AgLaF4 (P4/mmm); PBEsol; wavenumber of the lowest-lying optical phonon at the Brillouin zone centre (negative if imaginary) 73.97 cm^-1; orientationally averaged electronic relative permittivity εr,∞ 2.812; average linear thermal expansion coefficient at 300 K 21.75 10⁻⁶/K; α⊥c(300 K) 16.18 10⁻⁶/K; αc at 300 K 32.89 10⁻⁶/K; Grüneisen coefficient at a temperature of 300 K 1.938